A surface Hf atom (bonded to 6 O, and to F of the adsorbate; 2.0 Å below the adsorbate-free surface's top heavy atom; one of 2 alike) beside intact adsorbed MoF6 on hydroxylated monoclinic HfO2(-111), with 2.3 terminal OH, 2.3 bridging OH and 2.3 H2O per nm² (coverage 0.76 per nm²) was studied in r²SCAN on r²SCAN+rVV10 geometries (remark: a bond of the surface opens), where its Bader charge on Hf in the ground state equals 2.68 e, its final-state Bader charge of Hf, including the core-hole charge equals 2.85 e and its initial-state Hf 4f7/2 CLS range over like atoms (max − min) equals 0.06 eV.